Calculations on MoCl5 on rutile SnO2(110) with a fluorinated surface of 4.7 terminal and 4.7 bridging F per nm² (adsorbed without dissociation, 0.78/nm²) with r2SCAN+rVV10 (remark: the gap nearly closes, so it's sensitive to the cell and method) yield a shortest bond from adsorbate Mo to surface F of 2.19 Å and a largest change in Mo-Cl bond length on adsorption of 0.045 Å.